Computed values

Crystal & Space group & System & Method & Remark & Result \\
\hline
(100)-oriented Ti2GeSi3 surface & C2 & 4.2 Å slab & DFT-PBEsol & - & surface energy 1.75 J/m² \\
SnGe2N4 & I-42d & - & MACE-MPA-0 (machine-learned potential) & - & shear modulus (Hill average) 65.89 GPa; Young's modulus (Hill average) 174.3 GPa; highest zone-centre vibration of the computed cell 728.3 cm⁻¹; energy of mixing from Sn3N4 and Ge3N4 in the I-43d structure -13.50 meV/atom; Poisson's ratio (Hill average) 0.323; Vickers hardness (empirical estimate) 9.950 GPa \\
(100)-oriented CdBaPF surface & P4/nmm & 13.1 Å slab & hybrid DFT (HSE06) & - & ionization potential 4.01 eV \\
monoclinic BiBaO3 & C2/m & N dopant on an O site (3-fold site), with 16.7% nitrogen & PBE+D3 & - & density of states within about 0.4 eV of the Fermi level 0.152 states/eV per atom \\
(001)-oriented B20 CoSi surface & P2_13 & 17.7 Å slab & DFT (LDA) & doubtful: it includes the strain energy of another functional's geometry & surface energy 2.38 J/m² \\
CoCu2 & C2/m & - & PET-OMat-S (machine-learned potential) & - & volume 11.5 Å³ per atom \\
Sn3SSe5 & - & Bi substituting for Se (site 4 of 5) in a sheet, 1 in 15 & DFT-PBEsol & doubtful: the moment doesn't fit the electron count, so bands are partly filled on this k-mesh & net spin moment of the cell 0.778 μB; largest spin moment on one atom 0.115 μB \\
ZnS & P3m1 & In dopant on a Zn site, 1 out of 18 & DFT-PBE & - & lattice constant a 3.878 Å; lattice constant c 6.370 Å; mean distance from the doped site to its 4 nearest neighbours 2.624 Å; change in volume per atom 2.682 % \\